Simulation summary

Q: What does HSE06 give for Al4 Cd1 P4 S1 (R3m)?
A: The formation energy per atom is -0.73 eV/atom.

Q: What does SCAN give for Ca1 O6 Rh2 (P-31m) (remark: doubtful: it includes the strain energy of another functional's geometry)?
A: The formation energy per atom is -1.42 eV/atom.

Task: estimate the r²SCAN result for Cr1 N5 Nb2 Ti2 (R-3m) (R-3m ordering, 14% unlike pairs).
Answer: formation energy per atom -1.37 eV/atom

Task: estimate the HSE06 result for Pb1 Zn8 (I4/mmm).
Answer: formation energy per atom 0.10 eV/atom

Task: estimate the vdW-DF-cx result for InAl4N2Sb3 (R3m) (remark: doubtful: it includes the strain energy of another functional's geometry).
Answer: formation energy per atom -0.08 eV/atom

Q: What does PET-OMat-S (machine-learned potential) give for CsRbSnI6 (P4/nmm)?
A: The formation energy per atom is -1.03 eV/atom.

Task: estimate the r²SCAN result for ordered Ta0.5Nb0.5As0.25P1.75 (P1).
Answer: formation energy per atom -0.73 eV/atom

Q: What does PET-OMat-S (machine-learned potential) give for Fe1 Na1 P2 Ru1 (F222) (F222 atomic arrangement)?
A: The formation energy per atom is -0.56 eV/atom.

Task: estimate the r²SCAN result for Cr8 Hf2 Ta1 Ti1 (P-4m2).
Answer: formation energy per atom 0.07 eV/atom

Task: estimate the MACE-MPA-0 (machine-learned potential) result for LaMn2Sn2 (I4/mmm) (remark: not the ground state).
Answer: formation energy per atom -0.28 eV/atom

Q: What does PBEsol give for Ti3NbSi2 (Cmme)?
A: The formation energy per atom is -0.73 eV/atom.

Q: What does LDA give for antiperovskite Sc3InN (Pm-3m) (remark: doubtful: it includes the strain energy of another functional's geometry)?
A: The formation energy per atom is -1.36 eV/atom.

Q: What does PET-OMAD-S (machine-learned potential) give for C2 Hf1 Pb2 V3 (P3m1)?
A: The formation energy per atom is -0.32 eV/atom.

Task: estimate the SevenNet-0 (machine-learned potential) result for Lu1 Nb1 Se4 (C2/c).
Answer: formation energy per atom -1.04 eV/atom

Task: estimate the LDA result for Co8 Ta1 W3 (P-4m2) (remark: doubtful: it includes the strain energy of another functional's geometry).
Answer: formation energy per atom -0.08 eV/atom

Q: What does LDA give for As2 Ga5 N1 Sb2 (R3m) (remark: doubtful: it includes the strain energy of another functional's geometry)?
A: The formation energy per atom is -0.05 eV/atom.

Q: What does HSE06 give for Li2 S2 Si1 Te2 Zn1 (C2)?
A: The formation energy per atom is -0.84 eV/atom.

Task: estimate the HSE06 result for Al1 Sc2 Zn1 (P4/mmm).
Answer: formation energy per atom -0.47 eV/atom

Q: What does HSE06 give for C3 Ga4 (R-3m) (remark: doubtful: it includes the strain energy of another functional's geometry)?
A: The formation energy per atom is 0.47 eV/atom.

Task: estimate the SCAN result for Al1 As1 S1 Se3 (P1) (remark: doubtful: it includes the strain energy of another functional's geometry).
Answer: formation energy per atom -0.43 eV/atom

Q: What does PET-OMat-S+D3(BJ) (machine-learned potential) give for As2 Ca1 Mg1 Rb2 (P-4m2)?
A: The formation energy per atom is -0.75 eV/atom.

Q: What does N12 give for La1 Si2 Sr1 Zn2 (C2/m) (remark: doubtful: it includes the strain energy of another functional's geometry)?
A: The formation energy per atom is -0.48 eV/atom.

Task: estimate the PET-OMAD-S (machine-learned potential) result for BaAg2TlSe4 (I-42m).
Answer: formation energy per atom -0.59 eV/atom

Task: estimate the AM05 result for Au1 Ca2 La1 Te4 (P2/m) (remark: doubtful: it includes the strain energy of another functional's geometry).
Answer: formation energy per atom -1.12 eV/atom